DFT results

[ωB97X-D3(BJ)] the gas-phase oxidative addition Ir(CH2CHCH2)(CO)3 + CH3CH2I → Ir(CH2CHCH2)(C2H5)I(CO)3: Ir Hirshfeld charge (product) = 0.15 e
[ωB97X-D3(BJ)] Ir(hfac)(CO) + CH3CH2I → Ir(C2H5)(hfac)I(CO) (gas phase, oxidative addition), hfac: hexafluoroacetylacetonate: Ir Hirshfeld charge (product) = 0.27 e